Computed values

With r2SCAN+rVV10, we obtain for C13H6F5N (P-1) a splitting of the top two valence bands of 0.00 eV.